DFT results

Mg14ZrBi (P-6m2) was studied in r2SCAN meta-GGA, where its real part of the dielectric function at 633 nm equals -19 and its dielectric loss factor ε″ at 633 nm wavelength equals 25.
Within r2SCAN meta-GGA, TiVGe (I4/mmm) is found to have a real part of the dielectric function at 633 nm of -0.57 and a dielectric loss factor ε″ at 633 nm wavelength of 22.
Within r2SCAN meta-GGA, intermetallic Sc3PtAl3Sn2 (P-62m) is found to have a real part of the dielectric function at 633 nm of 5.2 and a dielectric loss factor ε″ at 633 nm wavelength of 23.
Within r2SCAN meta-GGA, intermetallic V5Mo4Zn (P4/mmm) is found to have a real part of the dielectric function at 633 nm of -2.6 and a dielectric loss factor ε″ at 633 nm wavelength of 28.